First-principles data

crystal & symmetry & case & method & remark & formation energy [eV atom⁻¹] \\
\hline
calcium hafnium tin oxide (Ca₃HfSnO₇) & I4mm, tetragonal & - & r²SCAN & - & -3.02 \\
intermetallic Co₅Cu₂Al₇ & P4/mmm, tetragonal & - & BEEF-vdW & doubtful: it includes the strain energy of another functional's geometry & -0.48 \\
platinum palladium telluride (Pt₃PdTe₈) & R-3m, rhombohedral & - & LDA & doubtful: it includes the strain energy of another functional's geometry & -0.26 \\
BaNiBi2 & Cmcm & - & r²SCAN & doubtful: it includes the strain energy of another functional's geometry & -0.54 \\
strontium tin selenide (SrSn₂Se₃) & Immm, orthorhombic & - & PET-OMAD-S (machine-learned potential) & - & -0.97 \\
barium lithium antimonide (BaLi₄Sb₂) & R-3m, rhombohedral & - & r2SCAN+rVV10 & - & -0.92 \\
SnPb3STe3 & P3m1 & - & SevenNet-l3i5 (machine-learned potential) & - & -0.26 \\
Ta3Nb2Rh & P4/mmm & - & LDA & doubtful: it includes the strain energy of another functional's geometry & -0.17 \\
Ga1 S3 Sb1 & R3m, rhombohedral & - & rev-vdW-DF2 & - & -0.48 \\
Hg4 S1 Se1 & R-3m, rhombohedral & - & r²SCAN & - & -0.02 \\
Ba1 Fe1 La1 O6 Sn1 & Pc, monoclinic & - & r²SCAN & not the ground state & -2.57 \\
barium lead tungsten oxide (Ba₂PbWO₆) & C2/m, monoclinic & - & PBEsol & - & -2.39 \\
scandium silver gallium sulfide (ScAg₂GaS₄) & P1, triclinic & - & r²SCAN & - & -0.96 \\
La2NiVO6 & R-3 & - & r2SCAN+rVV10 & not the ground state; doubtful: it includes the strain energy of another functional's geometry & -3.05 \\
titanium tantalum molybdenum carbide (Ti₂TaMoC₃) & P-1, triclinic & P-1 ordering, 80% unlike pairs & PBEsol & - & -0.69 \\
intermetallic Ir₅Co₇ & P3m1, trigonal & - & mBEEF & not the ground state; doubtful: it includes the strain energy of another functional's geometry & 0.02 \\
Cd7SSe4Te2 & R-3m & - & MACE-MPA-0 (machine-learned potential) & - & -0.42 \\
lead mercury telluride (Pb₂HgTe₃) & Immm, orthorhombic & - & PBEsol & - & -0.23 \\
Hg7 S5 Se1 Te1 & R3m, rhombohedral & - & LDA & doubtful: it includes the strain energy of another functional's geometry & -0.22 \\
Ag2 Hf1 O6 S1 & Fm-3m, cubic & - & HSE06 & doubtful: two programs disagree under PBEsol & -1.30 \\
intermetallic Co₅Cu₂ & Immm, orthorhombic & - & r²SCAN & - & 0.09 \\
Cd4 S1 Se4 Sn1 & R3m, rhombohedral & - & r2SCAN+rVV10 & - & -0.63 \\
lead zinc selenide (Pb₄ZnSe₅) & R-3m, rhombohedral & - & HSE06 & - & -0.57 \\
intermetallic Mg₂Co₃Ga & R-3m, rhombohedral & - & MS-PBEl & - & -0.23 \\
scandium hafnium nitride (ScHf₂N₃) & P-3m1, trigonal & - & r2SCAN+SOC & - & -2.04 \\
intermetallic ZrRuCoAl & F-43m, cubic & - & HSE06 & doubtful: it includes the strain energy of another functional's geometry & -0.70 \\
tantalum silicide (Ta₈Si) & I4/mmm, tetragonal & - & MACE-MPA-0 (machine-learned potential) & - & -0.09 \\
intermetallic PdPtAu₇ & P-31m, trigonal & - & LDA & doubtful: it includes the strain energy of another functional's geometry & 0.01 \\
BaEu4Y4 & I4/mmm & - & r²SCAN & - & 0.12 \\
intermetallic Rh₆SnPb & Cm, monoclinic & - & PBEsol & - & -0.10 \\
intermetallic Ni₃Cu₆Sn₂Bi & P3m1, trigonal & - & r²SCAN & - & 0.12 \\
Ba1 Co1 O6 Pb1 U1 & P4/nmm, tetragonal & - & HSE06 & doubtful: it includes the strain energy of another functional's geometry & -2.41 \\